Compound	Space group	Method	Remark	ΔH_mix relative to SrZrO3 (Pnma) and SrPbO3 (Pnma) [meV atom⁻¹]
Sr4ZrPb3O12	P-1, triclinic	mBEEF	doubtful: it includes the strain energy of another functional's geometry	2.706